First-principles data

Calculations on a free-standing (100) film of 6 cation layers cut from polar orthorhombic (Pca21) HfO2 (polar axis c, with 2 × (O added as a peroxide) on each face per 25 Å² cell) with r2SCAN+rVV10 (remark: not checked against measurements) yield an average bond distance in metal layer 1 counting inward from the surface (mean of top and bottom) of 2.093 Å, an average bond distance in metal layer 2 counting inward from the surface (mean of top and bottom) of 2.119 Å and an average bond distance in metal layer 3 counting inward from the surface (mean of top and bottom) of 2.124 Å.

With r2SCAN+rVV10, we obtain for the reaction H(surface) + HI(g) → I(surface) + H2(g) on Si(100)-(2×1), with one H on each dimer atom, after replacing 1.7 H per nm² by I (1.18 nm² cell) (remark: this method missed its lab check on metals) an average reaction energy from zero to this coverage of -0.96 eV and an average reaction energy from 0.8 per nm² to this coverage of -0.96 eV.

With transition-state theory on rev-vdW-DF2//r2SCAN+rVV10, we obtain for the reaction N-H* + Hf(NMe2)4 → N-Hf(NMe2)3* + HNMe2 (Hf(NMe2)4 = tetrakis(dimethylamido)hafnium) at a full inhibitor layer of butyltrihydroxysilane (bound by Si(nBu)(OH)3 + NH2* → SiC4H11O3* + NH3; 3.4 per nm²) on amorphous Si3N4 with 4.3 NH2 and 4.3 NH per nm² (1.16 nm² cell, gas at 10 Pa) (remark: not checked against measurements; from a constrained structure, not a true saddle; its edge-sharing tetrahedra may be unusually reactive; one patch of a glass that a learned potential made; the slab has a lower form; with estimated vibrations) a common logarithm of the forward reaction rate coefficient (per second, from the adsorbed state) at 250 °C of -60.1.

Calculations on gaseous IrCl3 (name: iridium trichloride) with ωB97M-V//ωB97X-D3(BJ) yield a spin multiplicity of the ground state of 3.

Calculations on an F atom (bonded to O of the surface) of reacted F2 (split into F (on Si) and FHO (with OH from the slab, with no bond to the surface)) on amorphous SiO2 with 4.1 OH per nm² (coverage 0.69 per nm²) with r2SCAN ΔSCF on r2SCAN+rVV10 geometries (remark: not checked against measurements; one small patch, and a learned potential made the glass; the surface is metastable, as it has a lower form; other products may be lower) yield an initial-state F 1s CLS vs F bonded to F in F2(g) of -1.21 eV.

With HSE06 ΔSCF on r2SCAN+rVV10 geometries, we obtain for a Cl atom (in Cl2HSi; bonded to Si) of reacted SiHCl3 (split into Cl2HSi (on O and Zn) and Cl (on Ga)) on InGaZnO4 (amorphous, bare surface) (coverage = 0.86/nm2) (remark: its lab check passed, but had no case like this; one small patch, and a learned potential made the glass; other products may be lower) a Cl 2p3/2 binding energy (referenced to the vacuum level of the adsorbate-free surface, calibrated to one measured line) of 205.88 eV.

Calculations on the reaction As-Se + H2O → As-OH + H-Se of one molecule with one As-Se bond in amorphous As2Se3 (at one 2.4 Å bond picked for a low transition state and for a low product, with the attacked As bonded to 3 Se, and the leaving Se to 2 As at an angle of 86° to the bond) with r2SCAN+rVV10 (remark: not checked against measurements; a learned potential made the glass) yield an energy of the molecular precursor state relative to the gas-phase molecule plus the empty glass of 0.68 eV.

Calculations on the (212) twin boundary in MnP-type NiSi with DFT (PBEsol) (remark: not checked against measurements) yield a specific grain boundary energy of 1.055 J/m2.

Calculations on HfO2 in the centrosymmetric orthorhombic Pbcn structure with vanadium substituting for 6.25% of the cations and nitrogen for 3.12% of the anions (unstressed, disorder represented by a single Hf30V2O62N2 quasirandom cell) with DFT (LDA) (remark: not checked against measurements) yield a total energy relative to the ferroelectric orthorhombic phase (Pca21) of 92.3 meV per formula unit.

With RPBE//rev-vdW-DF2, we obtain for the bond-breaking step CO2* → CO* + O* on oxygen-precovered rhodium (211), 15.0 O nm⁻² (supercell area of 1.07 nm²) (remark: not checked against measurements; the surface itself rearranges; an adsorbed state may be short-lived; the search may have missed a lower arrangement of the layer) a reaction energy E_rxn, non-interacting separate adsorbates of 2.58 eV.

Calculations on an isolated pair of neutral Ge atoms (lowest electronic state found, classical scattering by the repulsive part of the potential, by centre-of-mass energy) with scalar-relativistic ωB97M-V (remark: not checked against measurements) yield a MTCS at 100 eV of 3.68 Å², a MTCS at 300 eV of 2.34 Å², a MTCS at 1000 eV of 1.33 Å² and a MTCS at 3000 eV of 0.679 Å².

Calculations on an O atom (bonded to 3 In and 1 Zn; 2.80 Å from the defect) at an O vacancy (charge 0; the missing O was bonded to 4 In; nearest metals In at 1.7 Å, In at 1.9 Å, In at 2.1 Å, In at 2.6 Å and Zn at 3.2 Å) in amorphous In-Ga-Zn oxide (In:Ga:Zn = 5:1:3) with LAK on r2SCAN geometries (remark: such values missed their lab check; a learned potential made the glass; it may ionize in a larger cell) yield a C_Q(¹⁷O) of 2.13 MHz.

Calculations on the third transition state in the aqueous cleavage of the Si-N bond of Si(NH2)2-NH in the ring Si(NH2)2NH(SiH2NH)2 (a cluster model of silicon nitride) by acid hydrolysis with H3O⁺ (3 further explicit waters, etchant at 1 mol/L, associative path; at this point: 2 H transfers) with B3LYP-D4/C-PCM yield a r(Si–N_leaving) of 1.815 Å and an abs(ν_imag) of 943 1/cm.

Calculations on an inhibitor layer of butanethiol (bound by BuSH → C4H9S* + ½ H2) on Mo(110)-(2×1)-O (0.5 ML, threefold hollow sites) (surface cell area 1.82 nm²) with RPBE//r2SCAN+rVV10 (remark: r2SCAN+rVV10 missed its lab check on layers' densities and losses) yield an incremental reaction energy per molecule from 3.3 to 3.9 molecules per nm² of -0.16 eV, an incremental reaction energy per molecule from 3.9 to 4.4 molecules per nm² of -0.83 eV, an incremental reaction energy per molecule from 4.4 to 5 molecules per nm² of 1.24 eV and an incremental reaction energy per molecule from 5 to 5.5 molecules per nm² of 2.24 eV.

With PBE0-D3(BJ)/SMD//B3LYP-D4, we obtain for the aqueous-phase oxidation of In(OH)2(H2O)-NH2 (a model cluster for InN) with H2O2 at the In-N bond (3 additional explicit water molecules, 1 M etchant, stepwise oxidation) (remark: this method missed its lab check; the change with temperature is unreliable; the metal has fewer neighbors than in many solids, so may react far more easily than its film; the metal may hold too few waters; ωB97M-V's barriers on metals are below measured ones) a log10 of the per-bond transition state theory rate in s⁻¹ at 80 °C in 1 M etchant of -8.2.

Calculations on the reaction Si-C + H2 → Si-H + H-C of one molecule with one Si-C bond in bridged organosilica glass (SiCOH) with 25% CH2 and 75% O bridges (simulated as Si32C16O48H32) (one site picked for a low-lying TS, d(Si–C) = 1.88 Å, attacked Si bound to 1 O + 3 C, leaving C to 2 H + 2 Si, ∠Si–C–X = 107°, 108°, 117°) with r2SCAN on r2SCAN+rVV10 geometries (remark: not checked against measurements; the glass is a bond-switching model) yield an energy of the molecular precursor state relative to the gas-phase molecule plus the empty glass of 0.09 eV.